Computed values

1. HfB2 (P6/mmm), V_Hf–H complex, H at a site neighboring 1 B: DFT (r2SCAN) Bader charge of H -0.42 e, Bader volume of H 4.5 Å³
2. single H substituting for one O in amorphous In–Sb oxide of composition In:Sb = 5:1, two H–In bonds (1.97 Å, 2.02 Å), first O neighbour of H at 2.54 Å, defect in the 0 charge state: DFT (r2SCAN) (remark: a learned potential made the glass) Bader charge of H -0.48 e
3. MoSi2 (I4/mmm), cleavage through a sheet of interstitial H in the (001) plane, C11b structure, 2.44 H per nm² or 1 per 4 primitive cells of the plane, neutral cell, cut between atomic planes 1.33 Å apart, with Si outermost on both sides, with H on the relaxed surface after cleaving: DFT (r2SCAN) Bader charge of H -0.63 e, shortest H-Si distance 1.49 Å, height of H above the outermost host atom 1.49 Å
4. one additional H atom incorporated in an amorphous Ti42C17N41 matrix, in one cell, at the highest saddle of the easiest endless path, with nearby atoms C 1.43, C 1.52, Ti 1.87, Ti 1.95 Å away: DFT (r2SCAN) (remark: a learned potential made the glass) Bader charge of H 0.01 e, rough partial volume of H 5.1 Å³, largest displacement of a host atom (one of Ti) 0.45 Å
5. an O vacancy holding one H in amorphous Ga-Sn oxide (Ga:Sn = 1:1), charge 0, with H bonded to Ga at 1.60 Å, Sn at 2.16 Å, and 2.52 Å from the nearest O: DFT (r2SCAN) (remark: a learned potential made the glass) Bader charge of H -0.41 e
6. Cu (Fm-3m), cleavage through a sheet of interstitial H in the (111) plane, 2.01 H per nm² or 1 per 9 primitive cells of the plane, neutral cell, cut between atomic planes 2.06 Å apart, with H in the crystal before cleaving: DFT (r2SCAN) Bader charge of H -0.27 e, shortest H-Cu distance 1.827 Å, expansion normal to the sheet 0.02 Å